Computed values

[rev-vdW-DF2] reaction Al(dmap)Cl* → Al(dmap)* + Cl* on Al/Cu-terminated θ-CuAl2(101), dmap: 1-dimethylamino-2-propoxide (remark: this method puts whole depositions too far uphill): reaction energy with each species adsorbed separately = 0.23 eV
[BEEF-vdW on rev-vdW-DF2 geometries] clean Ag(111), ordered monolayer of the carboxylic acid C3H6O2 (R-COOH → RCOO* + ½ H2, R = ethyl), 2-molecule cell, 5.56 molecules/nm² (remark: not checked against measurements): SAM formation energy per molecule vs the unfunctionalized surface and gas-phase precursor (negative if exothermic) = -0.09 eV, work function of the surface without the monolayer = 4.65 eV
[r2SCAN+rVV10] an α-In2Se3-type monolayer of Al2S2Se (S-Al-S-Al-Se from the bottom), the polar form is the one with its fourfold metal below, in a form with sixfold metals and the middle anion centred (AbCaB), on its own relaxed lattice (remark: not checked against measurements): energy difference ΔE with respect to the polar phase = 303.89 meV per 5-atom cell
[harmonic transition-state theory on RPBE//rev-vdW-DF2] H2* → 2 H* on PF3-precovered Ru(0001) (2.9 PF3/nm²), supercell area of 1.02 nm²: log10 kb (s⁻¹ per site, unit coverages) at 300 °C = 8.3, log10(reaction probability per collision from the gas) at 300 °C, site blocking by the layer ignored = 0.0
[PBEsol (partly with r2SCAN force constants) + T-matrix and Boltzmann transport] rutile SnO2 [P42/mnm], S on O's site, neutral, 1e20 defects/cm³, averaged over directions (remark: the same calculation in r2SCAN missed its lab check): κph at 300 K for a 20 nm phonon-boundary scattering length = 9.28 W m⁻¹ K⁻¹, κph at 300 K for a 100 nm phonon-boundary scattering length = 16.0 W m⁻¹ K⁻¹, κph at 300 K for a 1000 nm phonon-boundary scattering length = 23.8 W m⁻¹ K⁻¹
[PBEsol on rescaled r2SCAN geometries] Al3Ni2 [P-3m1, trigonal], unsupported nanowire of diameter 0.59 nm with its axis along [0001], made, Al6Ni4 per period, 10 atoms in total: N(EF) (with broadening, EF within the gap) = 0.323 states/(eV atom)
[DFT-r2SCAN] HZO [Pc, monoclinic], La_{Hf}-H_{i} pair, polar orthorhombic phase, Hf and Zr in alternate (001) planes, charge -2, C1 symmetry, local vibrational mode: the 2nd highest of 3: Δω_harm (H→D at the defect) = -307.3 cm-1, harmonic isotopic frequency ratio ω_H/ωD (D substituted for the H atom of the defect) = 1.363, ¹⁶O → ¹⁸O isotope shift of the harmonic frequency for an O atom 2.27 Å from the defect H atom = -1.6 cm-1
[ωB97M-V/SMD//B3LYP-D4] first transition state in the aqueous cleavage of the Si-H bond of Si(SiH3)F2-H (a cluster model of silicon) by F⁻ with NH4⁺, 3 further explicit waters, etchant at 1 mol/L, its parts already together, associative path; at this point: Si-F forms and Si-O forms: Si(central)–H(leaving) Wiberg index = 0.84, IAO atomic charge at the Si centre = 1.30 e, leaving-hydrogen IAO charge = -0.24 e
[HSE06 on r2SCAN geometries] amorphous Ga2O3, O atom (bonded to 3 Ga; 2.77 Å from the defect) at interstitial H (charge -1; as H on metal; nearest metals Ga at 1.6 Å, Ga at 2.0 Å, Ga at 3.1 Å, Ga at 3.6 Å and Ga at 3.6 Å) (remark: such values missed their lab check; a learned potential made the glass; usually not the lowest form at this charge): oxygen-17 quadrupolar coupling C_Q = 6.55 MHz
[DFT-r2SCAN] an O vacancy near the interface of Al2O3/SiO2 on Si(001), 0.9 Å into the amorphous SiO2 from interface 4, the lower (001) face of Si against SiO2, at a site bonded to 2 Si, Fermi level at the VBM of Si, against O2 molecules (remark: one site in one model; includes a wider rearrangement of the stack; not converged with the cell's size; not checked against measurements): E^f (q = +1) = 7.46 eV
[DFT-r2SCAN] La on Si's site near the interface of amorphous La2O3 on amorphous SiO2, 2.7 Å into the amorphous SiO2 from interface 1, at a site bonded to 4 O, Fermi level at the VBM of amorphous La2O3, against double hcp La and Si (remark: one site in one model; includes a wider rearrangement of the stack; not converged with the cell's size; not checked against measurements): E^f (q = -1) = 1.12 eV
[PW6B95-D3(BJ)//ωB97X-D3(BJ)] the reactant complex of the gas-phase abstraction RhCl3 + GeH3 → RhCl2 + GeH3Cl, doublet (remark: not checked against measurements; a ground state's spin is unsure): relative enthalpy at 298 K (vs. separated reactants) = -247.3 kJ mol⁻¹
[r2SCAN+rVV10] CdF2(111), reaction Cd* + 2 F* + Si(CH3)3(OCH3)(g) → Cd vacancy + CdF(OCH3)(g) + SiF(CH3)3(g) at a top Cd atom (originally bonded to 7 F), 1.50 nm² cell (remark: this method missed its lab check on which materials etch): overall ΔE per removed atom = 4.63 eV
[DFT-r2SCAN] additional Ir atom in organosilicate glass (SiCOH) with a 25% fraction of CH2 bridging groups, charge state +3, ground-state site in each structural model, averaged over models (remark: the glass is a bond-switching model): electrons lost by Ir according to Bader charge analysis = 0.10 e, net spin moment = 0.0 Bohr magnetons
[r2SCAN+rVV10] OH/H-terminated Ge(100)-(2×1) (one of each per dimer, all OH on the same side of the dimer row), band of the bend of OH bonded to Ge (mixed with the antisymmetric N-C stretch of CH3 bonded to N; rock of CH3 bonded to N; one mode per cell) at the reacting site after the step O-H* + Hf(NMe2)4 → O-Hf(NMe2)3* + HNMe2, 1.3 nm² surface cell (remark: not checked against measurements; the product may have lower forms): IR intensity per cell from the dynamic dipole normal to the surface = 5.0 km/mol
[RPBE] F diffusion along the Σ11 (332)[1-10] symmetric tilt grain boundary in bcc Mo (remark: the same calculation in r2SCAN missed its lab check): segregation energy relative to the most stable site in bulk Mo (negative = favourable) = -2.09 eV
[HSE06//r2SCAN+rVV10] Cl/diamond(100), coverage 15.8 Cl nm⁻², adsorbed on the clean 2×1 reconstruction with symmetric dimers, removal of one surface atom as CCl4(g), 1.01 nm² supercell (remark: not checked against measurements; a rebuilt layer, which a real surface needn't reach; an upper bound; r2SCAN+rVV10's magnetism here may be an artefact): lowest removal energy found among the sites, with any ligands supplied by the surface = 4.03 eV
[r2SCAN+rVV10] a shorted capacitor of polar (Pca21) HfO2 (001) between Pt(110) electrodes, 8 cation planes thick, fcc Pt strained to fit the film, abrupt single-domain model, polarization counted from cubic fluorite, polarized from bottom to top, with one O moved from the film's outermost layer into the electrode at the top interface, one per 79 Å², neutral cell, planes counted from the interface that the polarization points away from (remark: not checked against measurements; the electrode is strained by up to 6.2%; an electrode reconstructed; the defect may be spread over several sites): defect-induced Δ(E_band − EF) in cation plane 7 = -0.19 eV, defect-induced Δ(E_band − EF) in cation plane 8 = -0.25 eV
[HSE06 on r2SCAN geometries] interstitial Ca in amorphous La2O3, charge +2, Fermi level at the gap centre, ⟨lowest-energy site⟩ averaged over the simulation cells (remark: not checked against measurements; a learned potential made the glass; the glass settled further in some cells): solution energy relative to a free calcium atom = -5.58 eV
[r2SCAN molecular dynamics] aluminum fluoride, F primary knock-on atom (PKA), α-AlF3, CN = 2 (Al), 176 atoms, 0 K, knock-on ~3° from [10-10], 49° from the closest bond, miss distance 0.3 Å to the F atom 5.0 Å in front: greatest distance of the primary recoil atom from its original site for an initial kinetic energy of 29.7 eV = 4.50 Å
[HSE06+D3(BJ)] O vacancy with 2 N in place of 2 O beside it near the interface of amorphous Al2O3 on monolayer MoS2, depth in a-Al2O3 = 1.5 Å, relative to interface 1 (remark: one site in one model; includes a wider rearrangement of the stack; its depth differs with its charge; this method missed its lab check): ε(+3/+1) − E_VBM (monolayer MoS2) = 0.67 eV
[DD-PBE0 on HSE06 geometries] polar orthorhombic hafnium oxide [Pca21, orthorhombic], C_{O}-Vac_{O} pair, charge +3, spin 1/2, on the O site with 3 Hf at a mean 2.10 Å and the O site with 4 Hf at a mean 2.18 Å, about C1 symmetry, nucleus: O with 3 Hf at 2.03 to 2.14 Å, 2.66 Å from the atom with the most spin (remark: the electron may be partly the host's own): Fermi contact hyperfine coupling a_iso of ¹⁷O = -15.7 MHz, ¹⁷O anisotropic HFCC A_aniso (A∥ = A_iso + 2A_aniso) = -5.37 MHz, e²qQ/h for ¹⁷O = 1.92 MHz, atomic spin population (Voronoi partitioning) = 0.038 electrons
[TASK] interstitial hydrogen close to the interface of a-SiO2 on 1L MoS2, 0.4 Å inside 1L MoS2 from interface #2, 1 O neighbours at charge +1, 1 S neighbours at charge -1 (remark: one site in one model; includes a wider rearrangement of the stack; the same calculation in HSE06 missed its lab check): ε(+1/-1) − E_VBM (monolayer MoS2) = 1.72 eV
[r2SCAN+rVV10//rev-vdW-DF2] Ir(100): cyclo[CCH(O)CH2CH2CCHCH2CH2]* → cyclo[CCCH2CH2CCH(O)CH2CH2]* + H* (remark: not checked against measurements): reaction energy with each species adsorbed separately = -0.64 eV
[r2SCAN+rVV10 on r2SCAN geometries] interstitial Co in amorphous ZrSiO4, charge state 0, ground-state site in each structural model, averaged over models (remark: not checked against measurements; a learned potential made the glass; charge or spin leaves the guest in some cells): E_sol vs. bulk Co = 1.97 eV, solution energy relative to a free cobalt atom = -2.92 eV
[DFT-r2SCAN] zirconium nitride [Fm-3m, cubic], pure shear stress on the (111) plane in the [1-10] direction: minimum acoustic wave modulus ρv_min² (21% shear strain) = 36.6 GPa
[r2SCAN+rVV10] single Cs atom on unsupported 1H-phase MoSe2 monolayer with one Mo atom removed, as adsorbed (remark: this method missed its lab check): absolute out-of-plane displacement from the sheet mid-plane = 4.51 Å
[transition-state theory with Eckart tunneling on r2SCAN-D4//ωB97X-D3(BJ)] gas-phase protonolysis Ir(acac)(CO)2 + HBr → IrBr(CO)2 + Hacac, Hacac: acetylacetone (enol), acac: acetylacetonate (remark: the same calculation in ωB97M-V missed its lab check on rates): log₁₀[k∞(100 °C)/(cm³ molec⁻¹ s⁻¹)] = -21.5, log₁₀[k∞(200 °C)/(cm³ molec⁻¹ s⁻¹)] = -19.8, log₁₀[k∞(300 °C)/(cm³ molec⁻¹ s⁻¹)] = -18.7, log₁₀[k∞(400 °C)/(cm³ molec⁻¹ s⁻¹)] = -17.9
[harmonic transition-state theory on optB88-vdW//rev-vdW-DF2] the reaction Ni(tmeda)Cl2* → NiCl2* + tmeda* on Ni/Si-terminated NiSi(111) precovered with 5.2 Cl per nm², 1.54 nm² cell, tmeda: tetramethylethylenediamine (remark: the same calculation in rev-vdW-DF2 missed its lab check on clean surfaces' barriers; the layer rearranges into a higher form than its reference, and a lower one may exist; the search may have missed a lower arrangement of the layer; the path may rise further; only an estimate, as no saddle converged; may be too fast, as any rise to the separated fragments isn't counted): log10(k1/s⁻¹), forward step, T = 200 °C = 10.1, log10(k1/s⁻¹), forward step, T = 300 °C = 10.4, log10(k1/s⁻¹), forward step, T = 400 °C = 10.6
[DFT-r2SCAN] amorphous multicomponent oxide with In, Ga and Zn cations in a mole ratio of 10:1:1, O atom (bonded to 4 In; 3.46 Å from the defect) at interstitial H (charge -1; as H on metal; nearest metals Zn at 1.8 Å, In at 1.9 Å, In at 2.9 Å, In at 3.3 Å and In at 3.4 Å) (remark: not checked against measurements; a learned potential made the glass; the structure isn't a minimum in HSE06; usually not the lowest form at this charge; without the cell's charged background, about 0.2 eV higher per unit of positive charge; with the core hole its sign may differ): initial-state O 1s core-level binding energy shift relative to the O average in the defect-free film = -0.55 eV, change in the atom's initial-state O 1s binding energy on introducing the defect = -0.07 eV
[rev-vdW-DF2] Rh_Si in RhSi(011) (MnP type, Si termination, depth 4.2 Å), cell edges b₀ < a₀ < c₀: Δz of Rh from the topmost clean-surface atoms (positive outward) = -4.19 Å, deviation of the rhodium atom from the regular lattice position = 0.26 Å, minimum Rh–Si interatomic distance = 2.36 Å, distance between Rh and its nearest Rh neighbour = 2.57 Å, atoms-in-molecules (AIM) charge of rhodium = -0.47 e, maximum host-atom displacement Δr_max = 0.36 Å
[DFT-HSE06] 4H-silicon carbide, C_{Si}-Mg_{Si} pair, 4H polytype, charge -1, spin 1/2, on the quasi-cubic site of Si and the quasi-cubic site of Si, about C1 symmetry, nucleus: C with 4 C at 1.57 to 1.67 Å, part of the defect, 1.57 Å from the atom with the most spin: ¹³C hyperfine tensor eigenvalue with the smallest absolute value = -18.7 MHz, intermediate-magnitude principal value of the ¹³C hyperfine tensor = -21.9 MHz, principal ¹³C hyperfine coupling constant of largest magnitude = -23.4 MHz, core-polarization contribution to the ¹³C isotropic hyperfine coupling constant = 1.33 MHz